First-principles data

DFT (PBEsol) gives a Ge-for-Al substitution (GeAl) in LiRhAl₂ in Fm3̄m, No. 225 (sublattice concentration 1/16) a near-Fermi-level density of states (DOS, window half-width ≈ 0.4 eV) of 0.364 states/eV per atom.
SevenNet-0+D3(BJ) (machine-learned potential) predicts that Bi2Sb2SeTe5 in C2/m (remark: without LO-TO splitting) has a highest phonon wavenumber at q = 0 (without LO–TO splitting) of 162 cm^-1.
PBE+D3(BJ) gives an I-for-Se substitution (ISe) (site 2 of 2) in SnPt₃S₆Se₂ in P3m1, No. 156 (sublattice concentration 1/6) an a of 3.658 Å, a cell length c of 20.29 Å, an average nearest-neighbor distance at the 3-coordinate dopant site of 2.684 Å and a per-atom volume change ΔV/V0 of 1.697 %.
PET-OMAD-S (machine-learned potential) gives a Ru-for-Os substitution (RuOs) in LuOs₃B₂ in P6/mmm, No. 191 (sublattice concentration 1/18) an energy of substitution of -0.39 eV.
rVV10 predicts that Sc2Ge2Se3S2 in P-3m1 has an electron effective mass m* of 0.30 m_0.
DFT (PBE) gives the (100) surface plane of CdZn₄STe₄ in Imm2, No. 44 (6.5 Å slab) an electron affinity (EA) of 3.66 eV.
PW91 gives the (010) surface of TiPdSi2 in P21/m (5.3 Å film) (remark: doubtful: it includes the strain energy of another functional's geometry) a surface energy of 1.43 J m-2.
PET-MAD-S 1.6 (machine-learned potential) gives Tl₈C₄Te₂SeS in R3m, No. 160 a max. Γ phonon freq. (computed cell) of 468.9 cm^-1 and a formation energy referenced to the R3m phases of Tl₄C₂TeSe and Tl₄C₂TeS of 0.305 meV atom⁻¹.
DFT (PBEsol) predicts that InSc₃O₆ in R3, No. 146 has a hole effective mass mh* harmonically averaged over directions of 2.171 m_0, an isotropic shear modulus μ (Hill approximation) of 76.95 GPa, a Young's modulus (Voigt–Reuss–Hill average) of 202.2 GPa, a stiffness matrix element C11 of 309.4 GPa, a stiffness matrix element C12 of 157.9 GPa and a stiffness matrix element C13 of 119.0 GPa.
HSE06 hybrid DFT gives a slab cut parallel to the (100) plane of ScIn₃Te₄ (~8 Å thick) a calculated lowest direct bandgap of 1.073 eV.
DFT (PBE) gives a neutral W antisite on the Te site (WTe) in WSeTe in P6₃mc, No. 186 (24-atom supercell, referenced to the pure elements) (remark: doubtful: it includes the strain energy of another functional's geometry) an E_form of 4.68 eV.
DFT (PBE) gives the (112̄0) surface plane of TiNbCN in R3m, No. 160 (9.3 Å slab) a nearest-neighbor distance averaged over all atoms of 2.088 Å, a vertical distance between the film's topmost and bottommost nuclei of 7.776 Å and a min. internuclear distance of 1.981 Å.
Stillinger-Weber (force field) predicts that Cd3HgZn4Se8 in R3m has a volume of 25.1 A^3/atom.
PBE+D3(BJ) gives Sb₂OTe₂ in C2/m, No. 12 a formation energy from the elements of -0.48 eV/atom.
SevenNet-0 (machine-learned potential) predicts that Ba₂AgAuBi₂ in P6̄m2, No. 187 has a volume of 34.2 A^3/atom.
PBE+D3(BJ) predicts that a 2D slab of MgSn₅O₆ in Pmm2, No. 25 (1 monolayer) (remark: doubtful) has a VBM depth below vacuum of 4.97 eV.